Calculated properties

| compound | space group | case | functional | remark | result |
|---|---|---|---|---|---|
| Cs2CuAuI6(100) | I4/mmm, tetragonal | slab thickness = 12.1 Å | r2SCAN+D4 | - | calculated smallest valence-to-conduction band gap at the same k-point 0.766 eV |
| FrGaP | Immm, orthorhombic | neutral gallium-on-phosphorus antisite (GaP), 30-atom supercell | DFT-HSE06 | - | density of states within about 0.4 eV of the Fermi energy 0.141 states/eV per atom |
| Ta5Mo4Co | P4/mmm | (110) surface, 9.0 Å film | DFT-HSE06 | - | workfunction 4.79 eV |
| Ru2Si(001) | C2/m, monoclinic | slab thickness = 21.7 Å | DFT-PBEsol | - | surface energy 2.82 J/m^2 |
| AgBiSF2 | Cmcm | (110) surface, 11.0 Å film | HSE03 | doubtful: the cells may differ in a second way, such as a distortion that only some of them made, so their differences needn't come from the stated change | calculated band gap Eg 3.57 eV |
| Ti4RhCo | P4/mmm, tetragonal | - | PBEsol+DMFT | - | largest lasting magnetic moment of any d shell in the paramagnetic regime 0.306 μB; max. d-shell μ_inst 1.647 μB; mass enhancement factor 1.312 |
| BeCd3Te4 | P-43m, cubic | - | DFT-PBEsol | - | G_VRH 17.77 GPa; VRH-averaged elastic modulus E 47.17 GPa; single-crystal elastic constant C11 60.50 GPa; single-crystal elastic constant C12 37.92 GPa; single-crystal elastic constant C44 24.09 GPa; Poisson's ratio (Hill) 0.327 |
| La5PSb4 | I4/mmm, tetragonal | - | PET-MAD-S 1.6 (machine-learned potential) | - | mean atomic volume 33.6 Å³ per atom |